Calculated properties

Crystal  Space group  Theory  Result
Ca2MnF6  P-3m1  r²SCAN+U  shear modulus 40 GPa; Young's modulus 106 GPa
Ba3FeSbO7  I4mm  r²SCAN+U  theoretical least direct gap 1.97 eV